Calculated properties

| Formula | Space group | Case | Functional | Phonon thermal conductivity [W/m·K] | Lattice thermal conductivity κ_pure of isotopically pure material [W/m·K] | κL at 100 nm grain size [W/m·K] | Lattice thermal diffusivity [mm²/s] | Isochoric heat capacity per unit volume [MJ/(m³ K)] | Heat-capacity-weighted mean anharmonic linewidth relative to frequency (%) |
|---|---|---|---|---|---|---|---|---|---|
| Sr₂BiFeO₆ | P2₁/c | at a temperature of 300 K | r²SCAN+U | 3.0 | 3.0 | 2.3 | 1.2 | 2.62 | 3.5 |
| BaMnP₂O₇ | P2₁/c | at a temperature of 600 K | r²SCAN+U | 0.96 | 0.96 | 0.91 | 0.37 | 2.56 | 7.2 |